DFT results

When CaSrSeS3 [Aem2, No. 39] is calculated with SevenNet-l3i5 (machine-learned potential), the ΔEf is -1.3 eV per atom.
We ran DFT-PBEsol on Al-site Zn (site 1 of 3) in Al5In [P4/mmm, No. 123] (1 in 20) (remark: doubtful: the k-mesh, or the interpolation on it, may be too coarse) and found that its substitutional energy is 0.0 eV.
When a neutral F monovacancy (5-fold site) in HgCs2F5 [P4/mmm, No. 123] (32-atom cell) is calculated with DFT (LDA), the density of states within about 0.4 eV of the Fermi energy is 0.387 states/eV per atom.
We ran DFT-PBEsol on Co-site Ni (site 2 of 2) in Co3RuSi8 [Fmmm, No. 69] (1 in 6) and found that its density of states within about 0.4 eV of the Fermi energy is 0.393 states/eV per atom.
When Ti8Si2CN3 [Cm, No. 8] is calculated with DFT-HSE06, the density of states within about 0.4 eV of the Fermi energy is 0.346 states/eV per atom and the alloy formation enthalpy from the Cmcm parent compounds Ti4SiN2 and Ti4SiC2 is -8.361 meV atom⁻¹.
When P substituting for O in AmO2 [Fm-3m] (1 in 16) is calculated with DFT (LDA), the net spin magnetization integrated over the cell is 39 μB and the largest single-site spin moment (m_max) is 5.005 μB.
When Zn6Y2Ge3 [P-62m, No. 189] is calculated with PET-MAD-S 1.6 (machine-learned potential), the second-order elastic constant C44 is 37.40 GPa, the Poisson's ratio νH in the Hill approximation is 0.296, the polycrystalline longitudinal elastic wave velocity vl is 4.582 km s⁻¹, the transverse sound velocity vt of the polycrystalline aggregate is 2.465 km s⁻¹ and the θD from elastic constants is 313.9 K.
We ran DFT-r2SCAN on HfZr5N3 [Cmmm] and found that its length of lattice vector a is 7.663 Å, its b lattice parameter is 22.85 Å and its lattice parameter c is 3.292 Å.
When a (010)-oriented surface of NiCo4 [Immm, No. 71] (3.5 Å film) is calculated with PBEsol+SOC, the density of states within about 0.2 eV of the Fermi energy is 1.343 states/eV per atom, the largest single-site spin moment (m_max) is 1.772 μB and the largest magnitude of the atomic orbital moment μL is 0.108 μB.
When a neutral Ga monovacancy in Ga2Pt9Ta [P4/mmm, No. 123] (24-atom cell) is calculated with DFT-HSE06, the density of states within about 0.4 eV of the Fermi energy is 0.454 states/eV per atom.
When O-site P in SrBa2SeO6 [Fm-3m, No. 225] (1 in 24) is calculated with DD-r²SCANH, the net spin magnetization integrated over the cell is 1 μB.
We ran WC on gittinsite (ZrCaSi2O7) (remark: doubtful: it includes the strain energy of another functional's geometry) and found that its ΔEf is -3.1 eV per atom.
We ran DFT-PBEsol on neutral Pd on the Ca site in Pd2CaGeSi [P4/nmm, No. 129] (30-atom cell) and found that its density of states within about 0.4 eV of the Fermi energy is 0.467 states/eV per atom.
We ran DFT-PBEsol on Cd-site Cu (site 2 of 2) in ZnCdO2 [Cm, No. 8] (25% Cu) and found that its net spin magnetization integrated over the cell is 1.031 μB and its largest single-site spin moment (m_max) is 0.552 μB.
We ran DFT-r2SCAN on Sc4Al4SO11 [P1] (middle pair) and found that its energy of the pair relative to the two isolated defects is -0.695 eV.
We ran DFT-r2SCAN on a (110)-oriented surface of Ag4YLa5 [P4/mmm, No. 123] (7.9 Å film) and found that its density of states within about 0.2 eV of the Fermi energy is 1.165 states/eV per atom.
When Al-site Ga in Al4Cu3Ru [P4/mmm, No. 123] (1 in 16) is calculated with DFT-HSE06, the density of states within about 0.4 eV of the Fermi energy is 0.278 states/eV per atom.
When a (100)-oriented surface of Li2RbF3 [I4/mmm, No. 139] (9.6 Å film) is calculated with DFT-HSE06, the ⟨dNN⟩ is 2.034 Å, the extent of the slab's atomic coordinates along the surface normal is 7.902 Å and the minimum nearest-neighbour distance is 1.798 Å.
When a (100)-oriented surface of CdSr2PAs [Cmc21, No. 36] (8.7 Å film) is calculated with HISS+SOC, the theoretical minimum direct energy gap is 1.123 eV.
When Ag3PdSr2Sb4 [P-4m2, No. 115] is calculated with r²SCAN+SOC, the ΔEf is -0.5 eV per atom.
We ran DFT-r2SCAN on a (100)-oriented surface of Al3GaInP5 [Imm2, No. 44] (5.9 Å film) and found that its theoretical E_gap is 0.7 eV.
When a neutral S self-interstitial in Zn2HgSSe2 [I-4m2, No. 119] (30-atom cell, from the pure elements) is calculated with WC (remark: doubtful: it includes the strain energy of another functional's geometry), the defect formation enthalpy ΔHf is 1.1 eV.
We ran DFT-HSE06 on Mn substituting for Se in trigonal Se [P3121] (11.1% Mn) and found that its theoretical largest energy gap near the Fermi level is 0.335 eV, its theoretical E_LUMO − E_HOMO is 0.335 eV, its net spin magnetization integrated over the cell is 3 μB and its largest single-site spin moment (m_max) is 3.661 μB. As measured, undoped Se (grey (trigonal), P3121) has a band gap of 1.8 eV.
We ran DFT (LDA) on WTa3S6Te2 [P1, No. 1] and found that its density of states within about 0.4 eV of the Fermi energy is 0.540 states/eV per atom.